Calculated properties

## Cu₂CdGeS₂Se₂ in Fmm2
LDA results
formation energy per atom: -0.40 eV per atom

## NaHTe in P2₁/m
RPA@r²SCAN results
remark: doubtful: it includes the strain energy of another functional's geometry
formation energy per atom: -0.50 eV per atom

## RhAsSe in P213
PBEsol results
formation energy per atom: -0.62 eV per atom

## Ba₂Ca₆ZnAg₃ in I4mm
PBEsol results
formation energy per atom: -0.16 eV per atom

## MgLaLuSiO₆ in R3
BEEF-vdW results
formation energy per atom: -3.16 eV per atom

## CsKIn2Cl6 in R3
PBEsol+D3 results
formation energy per atom: -1.82 eV per atom

## InGaO₃ in Pcca
r²SCAN results
formation energy per atom: -1.87 eV per atom

## Ba3Se2Te in P-3m1
N12 results
formation energy per atom: -1.81 eV per atom

## chalcopyrite AGSe
r²SCAN+D3(BJ) results
formation energy per atom: -0.52 eV per atom
observed: formation enthalpy -239.4 kJ/mol (298 K, EMF)

## Zn₃Au₄Sn in Im-3m
OFR2 results
remark: doubtful: it includes the strain energy of another functional's geometry
formation energy per atom: -0.05 eV per atom

## Mg₃Cu₂In in P4/mmm
r²SCAN results
formation energy per atom: -0.08 eV per atom

## CuPbSeTe in Amm2
HSE06 results
remark: doubtful: it includes the strain energy of another functional's geometry
formation energy per atom: -0.18 eV per atom

## RbMgAsBr₃Cl₃ in P1
r²SCAN results
formation energy per atom: -1.46 eV per atom

## ZrMoN in Pmn2₁
LDA results
remark: doubtful: it includes the strain energy of another functional's geometry
formation energy per atom: -1.07 eV per atom

## ScCu3 in P63/mmc
PBEsol results
formation energy per atom: -0.17 eV per atom

## CuSn in P2/m
PET-MAD-S 1.6 (machine-learned potential) results
remark: doubtful: it relaxed to a cell whose proportions differ from the given one's by over 8%
formation energy per atom: 0.20 eV per atom

## Ag4Pb2S2Te3Se in P1
r²SCAN results
formation energy per atom: -0.13 eV per atom

## ordered Lu₂Se₂.₅S₀.₅ in Pm
PBEsol results
formation energy per atom: -1.80 eV per atom

## Bi₂Sb₄O₈S in P-1
optPBE-vdW results
formation energy per atom: -1.31 eV per atom

## Hf₂V₃Pt in R-3m
PBEsol results
formation energy per atom: -0.46 eV per atom

## BaCa5Si2O2 in Imm2
r²SCAN results
formation energy per atom: -1.54 eV per atom

## NiRhAl3 in Cmcm
HSE06 results
formation energy per atom: -0.81 eV per atom

## Cr₂MoRu in R-3m
PBEsol results
formation energy per atom: 0.17 eV per atom

## Ga₆ScAlO₁₂ in R-3
PBEsol results
formation energy per atom: -2.21 eV per atom